First-principles data

crystal & space group & system & functional & remark & electron effective mass m* [m_e] \\
\hline
orthorhombic Al4GaInAs6 & #21 & (001) biaxial strain, ε = -1.2% & DFT-PBEsol & - & 0.09 \\
monoclinic Ge2SnSiO8 & #6 & (001) biaxial strain, ε = -0.5% & DFT-PBEsol & - & 0.26 \\
BaSrTi2O6 & Pm & +0.75% uniaxial strain along [010] & DFT-PBE & doubtful: the cells may differ in a second way, such as a distortion that only some of them made, so their differences needn't come from the stated change & 0.58 \\
cubic KCsTeCl6 & #216 & (111) biaxial strain, ε = +4.5% & vdW-DF-C09 & - & 0.56 \\
monoclinic Ge2SSe & #11 & [100] axis strained by -2.4%, remaining dimensions unchanged & GLLB-SC & - & 0.26 \\
tetragonal AlYLa2O6 & #123 & - & DFT (r2SCAN) & - & 0.71 \\
LaYAl2Se6 & R32 & - & vdW-DF-cx & - & 0.73 \\
monoclinic VTa3N4O4 & #8 & in the unit cell of Ta3NbN4O4 & DFT-PBEsol & doubtful & 2.02 \\